Calculated properties

otherwise H-terminated Si(001)-2×1, band of the Si-Cl stretch of Cl bonded to Si (2 modes per cell) at the reacting site after the step SiH2Cl2(g) → SiH2Cl* + Cl* (at the two atoms of one dimer (bare Si and bare Si)), cell area 2.4 nm² by r2SCAN+rVV10 (remark: not checked against measurements; the product may have lower forms) => infrared intensity (per cell, field normal to the surface) 36 km/mol
α-cristobalite SiO2(101) with 4.9 single silanols per nm², band of the O-H stretch of hydrogen-bonded OH bonded to Si (one mode per cell) at the reacting site after the step Zr-O-H* + HfCl4 → Zr-O-HfCl3* + HCl (earlier: ZrCl4 binds at O-H and loses Cl as HCl, then H2O replaces the grafted group's Cl with OH, releasing HCl (three times)), 1.6 nm² cell by DFT (PBEsol) (remark: not checked against measurements; the product may have lower forms; rough, from few k-points) => infrared intensity (per cell, summed over both in-plane directions) 1300 km/mol
β-Si3N4(0001) with 6.0 NH2 and 6.0 NH per nm², band of the wag of NH2 bonded to Si (one mode per cell) at the reacting site before the step N-H* + N-Hf(NH2)3* → (N)2Hf(NH2)2* + NH3 (earlier: HfCl4 binds at N-H and loses Cl as HCl, then NH3 replaces the grafted group's Cl with NH2, releasing HCl (three times)), 1.5 nm² cell by DFT (PBEsol) (remark: not checked against measurements; less sure, as it couples to atoms that were held) => infrared intensity (per cell, field normal to the surface) 2.7 km/mol
hydroxylated monoclinic HfO2(-111), with 2.3 terminal OH and 2.3 bridging OH per nm², band of the O-H stretch of hydrogen-bonded OH bonded to two Hf (one mode per cell) at the reacting site before the step O-H* + AlEt3 → O-AlEt2* + C2H6, 1.3 nm² cell by DFT (PBEsol) (remark: not checked against measurements) => infrared intensity (per cell, field normal to the surface) 47 km/mol
AlN(10-10) passivated with one NH2 group on every outermost Al and one H atom on every outermost N, band of the Al-N stretch of NH2 bonded to Al (mixed with the motion of the slab's own bonds; the lower in wavenumber of 2 such; 5 modes per cell) at the reacting site before the step N-H* + HfCl4 → N-HfCl3* + HCl, cell area 0.9 nm² by DFT (PBEsol) (remark: not checked against measurements) => infrared intensity (per cell, field normal to the surface) 0.0 km/mol
pristine Ru(0001) slab, band of the Ru-C stretch of CH bonded to two C and Ru (mixed with the skeletal bend at CH bonded to two C and Ru; one mode per cell) at the reacting site after the step C5H5* → C5H4* + H* (earlier: Cp is adsorbed alone), cell area 1.0 nm² by DFT (PBEsol) (remark: not checked against measurements; the product may have lower forms) => infrared intensity (per cell, field normal to the surface) 0.0 km/mol
hydroxylated α-Al2O3(0001), with 15.3 bridging OH per nm², band of the bend of OH bonded to two Al (the higher in wavenumber of 2 such; 5 modes per cell) at the reacting site before the step O-H* + RuCp2 → O-Ru(C5H5)* + CpH, 1.4 nm² cell by DFT (PBEsol) (remark: not checked against measurements; rough, from few k-points) => infrared intensity (per cell, summed over both in-plane directions) 800 km/mol
pristine Mo(110) slab, band of the up-and-down vibration of H bonded to three Mo (mixed with the in-plane vibration of H bonded to three Mo; one mode per cell) at the reacting site after the step EtSH → SEt* + H* (EtSH dissociates at a bond to H), cell area 1.1 nm² by r2SCAN+rVV10 (remark: not checked against measurements; the product may have lower forms) => infrared intensity (per cell, field normal to the surface) 0.4 km/mol
pristine Ir(111) slab, band of the antisymmetric Si-C stretch of CH3 bonded to Si (mixed with the rock of CH3 bonded to Si; 2 modes per cell) at the reacting site before the step SiMe3* → SiMe2* + Me* (earlier: SiMe3(NMe2) dissociates at its bond to NMe2), cell area 1.0 nm² by DFT (PBEsol) (remark: not checked against measurements) => infrared intensity (per cell, field normal to the surface) 0.5 km/mol
amorphous InGaZnO4 surface with 6.9 OH groups per nm², band of the twist of SiH2 bonded to N and O (one mode per cell) at the reacting site before the step O-SiH2(NEt2)* + H2O → O-SiH2(OH)* + HNEt2 (earlier: SiH2(NEt2)2 binds at O-H and loses NEt2 as HNEt2), cell area 1.2 nm² by DFT (PBEsol) (remark: not checked against measurements; one small patch, and a learned potential made the glass) => infrared intensity (per cell, field normal to the surface) 5.6 km/mol
TiN(111) with a full layer of O on the sites of the next N layer and H on one O in three, band of the bend of OH bonded to three Ti (mixed with the symmetric Ti-O stretch of O bonded to three Ti; the higher in wavenumber of 2 such; 3 modes per cell), cell area 0.9 nm² by DFT (PBEsol) (remark: not checked against measurements; an idealized termination) => infrared intensity (per cell, field normal to the surface) 0.0 km/mol
pristine Rh(111) slab, band of the Mo-Cl stretch of Cl bonded to Mo (one mode per cell) at the reacting site after the step MoO2Cl2 → MoO2Cl* + Cl*, cell area 1.0 nm² by DFT (PBEsol) (remark: not checked against measurements; the product may have lower forms) => infrared intensity (per cell, field normal to the surface) 37 km/mol
hydroxylated monoclinic ZrO2(-111), with 4.5 bridging OH per nm², band of the bend of OH bonded to Hf and two Zr (the higher in wavenumber of 2 such; one mode per cell) at the reacting site after the step O-HfCl3* + H2O → O-HfCl2(OH)* + HCl (earlier: HfCl4 binds at O-H and loses Cl as HCl), 1.3 nm² cell by DFT (PBEsol) (remark: not checked against measurements; the product may have lower forms) => infrared intensity (per cell, field normal to the surface) 48 km/mol